| crystal | symmetry | system | theory | result |
|---|---|---|---|---|
| SnSi5C6 | No. 146 | -2% [0001] uniaxial strain | GFN1-xTB (tight binding) | theoretical smallest direct gap 3.158 eV |
| ordered Ga0.4Al0.6P | No. 160 | +2.4% [11-20] uniaxial strain | DFT (PBEsol) | theoretical smallest direct gap 1.687 eV |
| Ca2TiSnPN3 | No. 6 | -2.4% equibiaxial strain in (001) | HSE06 hybrid DFT | theoretical smallest direct gap 0.776 eV; strain energy per atom 12.71 meV/atom; average in-plane normal stress (+ tensile, − compressive) -5.756 GPa |
| Mg3In2O6 | R3m | - | r2SCAN meta-GGA | theoretical smallest direct gap 2.172 eV |
| CI3F | No. 62 | P = 1.5 GPa | HSE06+D3(BJ) | theoretical smallest direct gap 2.728 eV |
| Si2CN4 | No. 41 | - | HSE06 hybrid DFT | theoretical smallest direct gap 5.874 eV |
| Li2HgSiS3Se | No. 8 | - | DFT (PBEsol) | theoretical smallest direct gap 1.813 eV |
| Cs2PdO2 | No. 71 | in the unit cell of Rb2PdO2 | LMBJ | theoretical smallest direct gap 2.086 eV |